With LAK on r2SCAN geometries, we obtain for an O atom (neighbours Ga at 1.82 Å (which has 3 O), Zn at 1.92 Å (4 O), Ga at 1.95 Å (5 O); 2.71 Å from the defect) at interstitial H (charge -1; as H on metal; nearest metals Ga at 1.6 Å, Zn at 1.8 Å, Ga at 3.0 Å, Zn at 3.2 Å and Ga at 3.3 Å) in amorphous InGaZnO4 of low density (5.24 g/cm³) (remark: such values missed their lab check; a learned potential made the glass; usually not the lowest form at this charge) a ¹⁷O quadrupole coupling constant (C_Q) of 5.11 MHz and an EFG tensor asymmetry of 0.51.